Task: estimate the r2SCAN result for CsTlO2 (R-3m) (remark: doubtful).
Answer: hole effective mass (harmonic mean over directions) 1.167 m₀

Task: estimate the r2SCAN result for Cu$_{2}$O$_{3}$ (Fdd2, No. 43) (remark: doubtful).
Answer: hole effective mass (harmonic mean over directions) 6.917 m₀